Calculated properties

Q: What does r2SCAN+rVV10 give for a 5-atom Mg cluster on Pt(111) (lowest flat-lying form) (remark: the program warned about an electronic state)?
A: The shortest Mg-Mg distance within the cluster is 3.20 Å, the shortest distance to a surface Pt atom is 2.52 Å, the net Bader charge on the cluster is 6.28 e, the net Hirshfeld spin moment on the cluster is 0.0 μB and the adhesion energy against the free cluster frozen in this shape (positive if bound) is 15.08 eV.

Task: estimate the r2SCAN+rVV10 result for a cluster of 6 Mg atoms on the 2×1-reconstructed Si(100) surface with one H adsorbed on each dimer atom (lowest flat-lying form) (remark: a lower flat form between the capping groups may have been missed).
Answer: shortest Mg-Mg distance within the cluster 3.15 Å, shortest distance to a surface H atom 2.54 Å, net Bader charge on the cluster 0.84 e, net Hirshfeld spin moment on the cluster 0.0 μB and adhesion energy against the free cluster frozen in this shape (positive if bound) 1.36 eV